Calculated properties

Formula; Symmetry; Method; ΔE_mix vs. R3m BaSrPBr and R3m BaSrAsBr [meV atom⁻¹]
Sr3Ba3AsP2Br3; Cm; PBEsol+D3(BJ); 0.587